DFT results

Q: What does GGA-PBEsol give for B3N2P (P3m1) (remark: without LO-TO splitting)?
A: The highest zone-center phonon frequency is 1051 cm-1.

Task: estimate the MACE-MPA-0 (machine-learned potential) result for CdHgSSe (P3m1) (remark: without LO-TO splitting).
Answer: highest zone-center phonon frequency 223 cm-1

Task: estimate the PET-OMAD-S (machine-learned potential) result for HfNTi (Cmmm) (remark: without LO-TO splitting).
Answer: highest zone-center phonon frequency 605 cm-1

Q: What does GGA-PBEsol give for HfMoN2 (P-6m2) (remark: without LO-TO splitting)?
A: The highest zone-center phonon frequency is 611 cm-1.

Task: estimate the GGA-PBE result for TaNbN2 (P-6m2) (remark: without LO-TO splitting).
Answer: highest zone-center phonon frequency 646 cm-1

Task: estimate the SevenNet-0 (machine-learned potential) result for KLaO6Ti2 (I-42m) (remark: without LO-TO splitting).
Answer: highest zone-center phonon frequency 765 cm-1

Q: What does SevenNet-0 (machine-learned potential) give for GeSi3Sn2 (P3m1) (remark: without LO-TO splitting)?
A: The highest zone-center phonon frequency is 399 cm-1.

Q: What does PET-OMat-S (machine-learned potential) give for C2SiSn (P63mc) (remark: without LO-TO splitting)?
A: The highest zone-center phonon frequency is 865 cm-1.

Task: estimate the SevenNet-0+D3(BJ) (machine-learned potential) result for As2Ge3P4Si3 (Cm) (remark: without LO-TO splitting).
Answer: highest zone-center phonon frequency 454 cm-1

Q: What does PET-OMat-S (machine-learned potential) give for CoPtGeSi (P21) (remark: without LO-TO splitting)?
A: The highest zone-center phonon frequency is 376 cm-1.

Task: estimate the LDA result for As2In5P2Sb (I-4m2) (remark: without LO-TO splitting).
Answer: highest zone-center phonon frequency 308 cm-1

Task: estimate the GGA-PBE result for Al5As4P (R3m) (remark: without LO-TO splitting).
Answer: highest zone-center phonon frequency 426 cm-1

Task: estimate the MACE-MPA-0 (machine-learned potential) result for B2CoFe (Pmn21) (remark: without LO-TO splitting).
Answer: highest zone-center phonon frequency 709 cm-1

Q: What does PET-MAD-S 1.6 (machine-learned potential) give for CMoW (P21/c) (remark: without LO-TO splitting)?
A: The highest zone-center phonon frequency is 685 cm-1.

Q: What does MACE-MPA-0 (machine-learned potential) give for CGe2Si2Sn (Imm2) (remark: doubtful: it relaxed to a cell whose proportions differ from the given one's by over 8%; without LO-TO splitting)?
A: The highest zone-center phonon frequency is 512 cm-1.

Q: What does LDA give for Cu4Pt (R-3m) (remark: without LO-TO splitting)?
A: The highest zone-center phonon frequency is 268 cm-1.

Task: estimate the PBE+D3(BJ) result for InSbSe3 (R3m) (remark: without LO-TO splitting).
Answer: highest zone-center phonon frequency 205 cm-1

Task: estimate the GGA-PBEsol result for Hf2PtNiSn2 (R3m) (remark: without LO-TO splitting).
Answer: highest zone-center phonon frequency 234 cm-1

Q: What does PET-OMat-S (machine-learned potential) give for Ge2MoRu (P21) (remark: without LO-TO splitting)?
A: The highest zone-center phonon frequency is 296 cm-1.

Task: estimate the GGA-PBE result for CuInSSe (Cc) (remark: without LO-TO splitting).
Answer: highest zone-center phonon frequency 284 cm-1

Q: What does PET-MAD-S 1.6 (machine-learned potential) give for Ag2CuSn (P21/m) (remark: without LO-TO splitting)?
A: The highest zone-center phonon frequency is 167 cm-1.

Task: estimate the GGA-PBE result for LaNaOSe (R3m) (remark: without LO-TO splitting).
Answer: highest zone-center phonon frequency 295 cm-1

Task: estimate the GGA-PBE result for HfZr (R-3m) (remark: without LO-TO splitting).
Answer: highest zone-center phonon frequency 121 cm-1

Q: What does PET-OMat-S (machine-learned potential) give for CoCu (C2/m) (remark: without LO-TO splitting)?
A: The highest zone-center phonon frequency is 279 cm-1.